ZrRuNiIn [F-43m] was studied in BEEF-vdW (remark: doubtful: it includes the strain energy of another functional's geometry), where its ΔEf equals -0.3 eV atom⁻¹.
Silicon replacing phosphorus (next to 4 Al) in In3Al3P2As4 [No. 156] (1 in 6) was studied in PBEsol (remark: doubtful), where its substitutional energy equals 1.9 eV.
A neutral scandium-site vacancy (site 3 of 3) in Y2Sc5InN8 [No. 12] (32-atom cell) was studied in r2SCAN, where its average nearest-neighbor outward relaxation at the defect site equals 0.175 Å and its maximum host-atom displacement Δr_max equals 0.210 Å.
V substituting for S in RbCrS2O8 [P-3] (1 in 6) was studied in r2SCAN, where its net spin magnetic moment per cell equals 8 μ_B and its maximum site-projected spin moment equals 2.256 μ_B.
MgCd5SeTe5 [No. 6] was studied in r²SCAN+D4, where its theoretical widest DOS gap near the Fermi level EF equals 1.253 eV and its theoretical HOMO-LUMO gap equals 1.253 eV.
Al substituting for Si (site 1 of 2) in SnSiGe2 [P-4m2] (1 in 8) was studied in LDA, where its substitutional energy equals 0.2 eV.
Within HSE06+D3(BJ), TaS4 [No. 15] is found to have a theoretical widest DOS gap near the Fermi level EF of 1.341 eV and a theoretical HOMO-LUMO gap of 1.341 eV.
Within r²SCAN+rVV10, the (110) surface plane of Ba5AuAg4 [No. 123] (8.5 Å film) is found to have a specific surface energy of 0.6 J/m².
Within HSE06, MgCdO2 [No. 59] is found to have a cell volume per atom of 11 Å³ per atom.
Within PBEsol, TiIrP [No. 189] is found to have a G_Hill of 101.0 GPa, a polycrystalline Young's modulus (Hill) of 266.5 GPa, a C11 of 416.5 GPa, a C12 of 185.7 GPa, a C13 of 172.3 GPa and a C33 of 328.6 GPa.
Within PBEsol, SrY3Au4Al4 [No. 6] is found to have a cell volume per atom of 21 Å³ per atom.
Within r²SCAN+D3(BJ)+SOC, sulfur replacing chlorine in Ba3SiCl2 [No. 71] (1 in 10) (remark: doubtful: it includes the strain energy of another functional's geometry) is found to have a substitutional energy of 0.1 eV.